{"compound": "In5GaSb5As", "space_group": "No. 156", "method": "MACE-MPA-0 (machine-learned potential)", "remark": "without LO-TO splitting", "highest optical phonon frequency at Γ [cm⁻¹]": 193}
{"compound": "Ba2TlTaO6", "space_group": "No. 225", "method": "r2SCANh", "mean atomic volume [Å3/atom]": 14.9}
{"compound": "ordered Sr0.25Ba0.75S", "space_group": "No. 65", "method": "PBEsol", "harmonic mean of the directional hole effective masses [m0]": 0.518, "polycrystalline shear modulus in the Voigt-Reuss-Hill approximation [GPa]": 27.83, "VRH Young's modulus [GPa]": 69.88, "isotropic Poisson ratio (VRH)": 0.255, "longitudinal wave velocity of the polycrystalline aggregate [km s⁻¹]": 4.461}
{"compound": "manganese distannide", "space_group": "No. 123", "method": "PET-OMat-S (machine-learned potential)", "remark": "not the ground state", "min. optical phonon freq. at Γ (imag. as negative) [cm⁻¹]": 67.92}